First-principles data

| Compound | Space group | Case | Theory | Remark | Result |
|---|---|---|---|---|---|
| monoclinic Cu2CdGeSeTe3 | Cm | (001)-plane biaxial strain: -0.75% | r²SCAN | - | softest optical mode frequency at q = 0 (negative if unstable) 44.63 cm^-1 |
| rhombohedral ordered Mg0.2Zn0.8Se0.4Te0.6 | R3m | - | r²SCAN | - | softest optical mode frequency at q = 0 (negative if unstable) 29.32 cm^-1 |
| orthorhombic KSnH | Ama2 | (001)-plane biaxial strain: -1% | PET-OMAD-S (machine-learned potential) | - | softest optical mode frequency at q = 0 (negative if unstable) 51.38 cm^-1 |
| Li2GeSe3 | Imm2 | - | HSE | - | softest optical mode frequency at q = 0 (negative if unstable) 53.12 cm^-1 |
| Al2TeSe4 | I4/m | at 1 GPa | r²SCAN | - | softest optical mode frequency at q = 0 (negative if unstable) 95.63 cm^-1; lattice thermal conductivity at 300 K, averaged over x, y and z 5.190 W/mK; lattice thermal conductivity perpendicular to the c axis at 300 K 4.408 W/mK; κL,c(300 K) 6.753 W/mK; Tr(κL)/3 at 300 K with zero isotopic mass variance 5.338 W/mK |
| NiAs-type BaO | P6_3/mmc | under uniaxial strain of +1.2% in the [1-100] direction | PET-OMat-S (machine-learned potential) | - | softest optical mode frequency at q = 0 (negative if unstable) 77.11 cm^-1 |
| orthorhombic Cs2AgAuTiS4 | C222 | at p = 1 GPa | GGA-PBEsol | - | softest optical mode frequency at q = 0 (negative if unstable) 36.34 cm^-1; average high-frequency dielectric constant 5.869; direction-averaged n(0) 2.422 |
| cubic Cs2NaAlF6 | - | (001)-plane biaxial strain: -1% | HSE | - | softest optical mode frequency at q = 0 (negative if unstable) 80.50 cm^-1 |
| rhombohedral ZnAlAsS | R3m | - | GGA-PBEsol | - | softest optical mode frequency at q = 0 (negative if unstable) 68.76 cm^-1 |
| tetragonal FeRh2In | P4/mmm | under uniaxial strain of -3% in the [100] direction | r²SCAN | - | softest optical mode frequency at q = 0 (negative if unstable) 133.1 cm^-1 |
| monoclinic La3YO8 | Cm | constrained to the YLu3O8 lattice | HSE | - | softest optical mode frequency at q = 0 (negative if unstable) 59.38 cm^-1 |
| monoclinic BiSCl | P2_1/m | - | MACE-MPA-0+D3(BJ) (machine-learned potential) | - | softest optical mode frequency at q = 0 (negative if unstable) 37.29 cm^-1 |
| rhombohedral AgNa2YCl6 | R3 | - | GGA-PBEsol | - | softest optical mode frequency at q = 0 (negative if unstable) 50.10 cm^-1; average high-frequency dielectric constant 3.215; direction-averaged n(0) 1.793; extraordinary minus ordinary refractive index 0.007 |
| Mn2FeSn | F-43m | - | GGA-PBEsol | doubtful | softest optical mode frequency at q = 0 (negative if unstable) 200.2 cm^-1 |
| orthorhombic Sc2ZrN3 | Immm | -1.5% [010] uniaxial strain, lateral dimensions fixed | HSE12s | - | softest optical mode frequency at q = 0 (negative if unstable) 226.5 cm^-1 |
| NiCu3Ag2 | P-3m1 | - | EAM (force field) | - | softest optical mode frequency at q = 0 (negative if unstable) 42.54 cm^-1 |
| rhombohedral Mo2N | R-3m | at p = 4 GPa | HSE | - | softest optical mode frequency at q = 0 (negative if unstable) 136.4 cm^-1 |
| monoclinic RbNa2Sc3S6 | Cm | constrained to the RbNa2Sc3Se6 lattice | HSE | doubtful: a control may not isolate what it is meant to, or may not be quite as described | softest optical mode frequency at q = 0 (negative if unstable) 72.62 cm^-1 |
| tetragonal TaV2C3 | P4/nmm | - | PET-OMat-S (machine-learned potential) | - | softest optical mode frequency at q = 0 (negative if unstable) 104.9 cm^-1 |
| cubic NaCdIrH6 | F-43m | - | GGA-PBEsol | - | softest optical mode frequency at q = 0 (negative if unstable) 68.82 cm^-1 |
| orthorhombic CdV2O6 | Amm2 | - | SevenNet-l3i5+D3(BJ) (machine-learned potential) | - | softest optical mode frequency at q = 0 (negative if unstable) 29.58 cm^-1 |
| Mg5Y | Cmmm | - | GGA-PBEsol | - | softest optical mode frequency at q = 0 (negative if unstable) 140.8 cm^-1 |
| monoclinic GaTe | - | under uniaxial strain of +4.5% in the [010] direction | rVV10 | - | softest optical mode frequency at q = 0 (negative if unstable) 38.21 cm^-1 |
| tetragonal ordered Mg0.2Cd0.8Se | I-4m2 | - | GGA-PBEsol | - | softest optical mode frequency at q = 0 (negative if unstable) 34.15 cm^-1 |